Within GGA-PBEsol, moncheite (platinum ditelluride) is found to have an average DOS within approximately ±0.4 eV of the Fermi level of 0.383 states/eV per atom.